rev-vdW-DF2 predicts that the band of the bend of GeH bonded to three Si (2 modes per cell) at the reacting site after the step Cl* + H* → HCl(g) (with one atom from each of two neighbouring top atoms that aren't dimerised (SiH-Cl and GeH-H); each site atom also has an outer H) on otherwise H-covered Si(001)-2×1 (2.4 nm² cell) (remark: the product may have lower forms) has a harmonic vibrational frequency (intensity-weighted average) of 541 cm^-1. r2SCAN+rVV10 gives the band of the C-C stretch of CH bonded to two C and Ru (mixed with the skeletal bend at Ru bonded to five C and two O; the lower in wavenumber of 2 such; one mode per cell) at the reacting site after the step O-H* + RuCp2 → O-Ru(C5H5)* + CpH on α-cristobalite SiO2(101) with 4.9 single silanols per nm² (1.6 nm² cell) (remark: such values missed their lab check in r2SCAN+rVV10; the product may have lower forms) a harm. freq. of 1119 cm^-1 and a harmonic wavenumber ν̃ of the deuterated analogue (D instead of H) of 1061 cm^-1.